Simulation summary

Crystal  System  Theory  Remark  p-type Schottky barrier with polarisation pointing towards the interface [eV]
a shorted capacitor of polar (Pca21) Hf0.5Zr0.5O2 (001) between N-ended MoN(0001) electrodes  8 cation planes thick, ordered alloy, NiAs-type MoN strained to fit the film, abrupt single-domain model, polarization counted from cubic fluorite  PBEsol on r2SCAN+rVV10 geometries  the same calculation in HSE06 missed its lab check; the electrode is strained by up to 8.1%; an electrode reconstructed  1.24
(001)-oriented polar orthorhombic HfO2 (space group Pca2_1) between short-circuited (111)-oriented gold electrodes  8 cation layers thick, fcc Au strained to match the film, abrupt interfaces, single domain, polarization referenced to cubic fluorite  LDA on r2SCAN+rVV10 geometries  the same calculation in HSE06 missed its lab check; an electrode reconstructed  1.48
zero-bias (short-circuit) FE-ZrO2(001) (Pca2_1) capacitor with two VO2-terminated SrVO3(001) contacts  8 cation monolayers, strained cubic perovskite SrVO3 fitted to the film, sharp single-domain model, polarization zero in cubic fluorite  spin-polarized r2SCAN+rVV10 on geometries relaxed without spin  the same calculation in HSE06 missed its lab check; the electrode is strained by up to 6.3%; an electrode reconstructed; sensitive to spin  1.26